- substitutional Ni on Sc sites at the Al₃Sc(111)/O-terminated α-quartz SiO₂(0001) coincidence interface, interfacial solute density of one atom per 0.87 nm², 3:4 surface cells in coincidence at 30°, SiO₂ side strained by 1.7% and 1.7%: DFT-r2SCAN (remark: not checked against measurements; an idealized interface, with no sites tried inside the SiO2; the partner has distorted; a lower structure may exist; the conductor would break within itself first; the fracture surfaces are metastable; the bare oxygen-rich face may have a lower form) free-surface segregation energy from a substitutional site in bulk Al3Sc (negative if bound) (solute on the Al3Sc fracture surface) -1.68 eV
- Ti substituting for Al at the coincidence interface of Al3Sc(111) with Ti(0001), area per solute 0.87 nm², surface cell ratio 1:4, relative rotation 0°, residual Ti strain -1.6% / -1.6%: DFT-r2SCAN (remark: not checked against measurements; an idealized interface, with no sites tried inside the Ti; the conductor would break within itself first) free-surface segregation energy from a substitutional site in bulk Al3Sc (negative if bound) (solute on the Al3Sc fracture surface) 0.00 eV